First-principles data

formula & symmetry & system & method & remark & result \\
\hline
PdAu$_4$In intermetallic & No. 12 & - & GGA-PBEsol & - & average DOS within approximately ±0.2 eV of the Fermi level 0.302 states/eV per atom; G$_H$ 31.19 GPa; VRH Young's modulus 87.85 GPa; polycrystalline Poisson's ratio ν (Hill average) 0.408; speed of sound (longitudinal, polycrystalline) 3.505 km s⁻¹; v$_t$ (polycrystal) 1.381 km s⁻¹ \\
ZrNiSi & P4/nmm & (001) surface, 19.0 Å film & WC & - & average DOS within approximately ±0.2 eV of the Fermi level 0.576 states/eV per atom \\
Zr$_2$Sn intermetallic & No. 139 & - & r²SCAN & - & average DOS within approximately ±0.2 eV of the Fermi level 0.531 states/eV per atom; Fermi velocity averaged over the Fermi surface 2.975 10⁵ m/s \\
Ti$_2$MoAu intermetallic & No. 225 & (110) facet, 8.9 Å thick film & GGA-PBEsol & - & average DOS within approximately ±0.2 eV of the Fermi level 0.923 states/eV per atom \\
titanium ruthenium germanide Ti$_4$Ru$_5$Ge & No. 123 & (110) facet, 8.6 Å thick film & rev-vdW-DF2 & doubtful & average DOS within approximately ±0.2 eV of the Fermi level 0.587 states/eV per atom \\
Ca2YZn3 & P4/mmm & (110) surface, 7.6 Å film & r²SCAN+SOC & doubtful & average DOS within approximately ±0.2 eV of the Fermi level 0.925 states/eV per atom \\
In2Sn7 & P-31m & (10-10) surface, 9.8 Å film & HSE12s+SOC & - & average DOS within approximately ±0.2 eV of the Fermi level 0.388 states/eV per atom \\
TaPd & P4/mmm & (110) surface, 9.8 Å film & r²SCAN & - & average DOS within approximately ±0.2 eV of the Fermi level 0.923 states/eV per atom \\
Ag$_4$ZnIn$_2$ intermetallic & No. 12 & (100) facet, 11.6 Å thick film & r²SCAN+D3(BJ)-ATM & doubtful & average DOS within approximately ±0.2 eV of the Fermi level 0.403 states/eV per atom \\
Cs2TaI6 & Fm-3m & (111) surface, 6.6 Å film & DFT-LDA & - & average DOS within approximately ±0.2 eV of the Fermi level 1.195 states/eV per atom \\
TiTaZnC & - & (11-20) film, about 9 Å thick (on the ordered crystal's own axes), with Hf for the outermost Ti & HSE12s+SOC & - & average DOS within approximately ±0.2 eV of the Fermi level 0.396 states/eV per atom \\
magnesium gallium nitride Mg$_4$Ga$_2$N & No. 141 & (110) facet, 7.5 Å thick film & mBEEF & doubtful & average DOS within approximately ±0.2 eV of the Fermi level 0.409 states/eV per atom \\
Y$_5$Ru$_4$Ga intermetallic & No. 123 & (110) facet, 9.6 Å thick film & HSE & doubtful & average DOS within approximately ±0.2 eV of the Fermi level 0.483 states/eV per atom \\
Ti$_5$Mo intermetallic & No. 2 & (001) facet, 6.6 Å thick film & GGA-PBEsol & - & average DOS within approximately ±0.2 eV of the Fermi level 1.869 states/eV per atom \\
SrAuAs & I41md & - & HSE03 & - & average DOS within approximately ±0.2 eV of the Fermi level 0.146 states/eV per atom \\
Fe$_5$Ga intermetallic & No. 12 & (100) facet, 10.4 Å thick film & GGA-PBEsol & - & average DOS within approximately ±0.2 eV of the Fermi level 0.877 states/eV per atom; spin polarization ratio near the Fermi energy -23.13 %; largest on-site spin moment 2.623 Bohr magnetons \\
LaPd4Sn6 & - & (001) film, about 10 Å thick (on the ordered crystal's own axes), with In for the outermost Sn & r²SCAN & - & average DOS within approximately ±0.2 eV of the Fermi level 0.557 states/eV per atom \\
Sc$_3$RhCo$_2$ intermetallic & No. 123 & (101) facet, 11.8 Å thick film & vdW-DF & doubtful & average DOS within approximately ±0.2 eV of the Fermi level 0.625 states/eV per atom \\
scandium zirconium nitride ScZr$_4$N$_5$ & - & slab model of the (110) surface, film thickness ~10 Å, {210}-oriented with respect to the parent cubic axes, O in place of the outermost N & r²SCAN & - & average DOS within approximately ±0.2 eV of the Fermi level 0.420 states/eV per atom \\
Fe$_3$Ir$_8$ intermetallic & No. 12 & (100) facet, 8.1 Å thick film & GGA-PBEsol & - & average DOS within approximately ±0.2 eV of the Fermi level 1.310 states/eV per atom; spin polarization ratio near the Fermi energy -1.48 %; largest on-site spin moment 2.765 Bohr magnetons \\
titanium chromium carbide TiCrC & No. 160 & (11$\bar{2}$0) facet, 10.3 Å thick film & GGA-PBEsol & - & average DOS within approximately ±0.2 eV of the Fermi level 0.889 states/eV per atom \\
titanium carbide Ti$_3$C & No. 71 & (100) facet, 9.1 Å thick film & r²SCAN & - & average DOS within approximately ±0.2 eV of the Fermi level 0.780 states/eV per atom \\
NbRu3Ni2Al4 & Amm2 & (010) surface, 6.3 Å film & r²SCAN+rVV10 & - & average DOS within approximately ±0.2 eV of the Fermi level 0.625 states/eV per atom \\
ruthenium zinc oxide RuZnO$_4$ & No. 13 & (001) facet, 10.0 Å thick film & DFT-LDA & - & average DOS within approximately ±0.2 eV of the Fermi level 0.584 states/eV per atom \\
magnesium gold germanide Mg$_5$Au$_4$Ge & No. 123 & - & r²SCAN+SOC & - & average DOS within approximately ±0.2 eV of the Fermi level 0.266 states/eV per atom \\
Mg$_6$Pt$_2$Ag intermetallic & No. 164 & - & GGA-PBEsol & - & average DOS within approximately ±0.2 eV of the Fermi level 0.356 states/eV per atom \\
nickel zirconium phosphide NiZrP$_2$ & No. 129 & - & GGA-PBEsol & - & average DOS within approximately ±0.2 eV of the Fermi level 0.453 states/eV per atom \\
LaAg$_5$Zn$_7$ intermetallic & No. 5 & (100) facet, 13.7 Å thick film & HSE & - & average DOS within approximately ±0.2 eV of the Fermi level 0.403 states/eV per atom \\
Y$_2$CuAl$_3$ intermetallic & No. 156 & (11$\bar{2}$0) facet, 8.9 Å thick film & r²SCAN+D3(BJ)-ATM & - & average DOS within approximately ±0.2 eV of the Fermi level 0.663 states/eV per atom \\
lanthanum palladium gold germanide LaPdAuGe$_2$ & No. 129 & (100) facet, 4.4 Å thick film & N12 & - & average DOS within approximately ±0.2 eV of the Fermi level 0.777 states/eV per atom \\
strontium manganese germanide SrMnGe & No. 129 & (100) facet, 9.9 Å thick film & HSE12 & - & average DOS within approximately ±0.2 eV of the Fermi level 0.277 states/eV per atom; spin polarization ratio near the Fermi energy 54.87 %; largest on-site spin moment 4.010 Bohr magnetons \\
HfPd2Cu & P4/mmm & (110) surface, 9.4 Å film & HSE & doubtful & average DOS within approximately ±0.2 eV of the Fermi level 0.311 states/eV per atom \\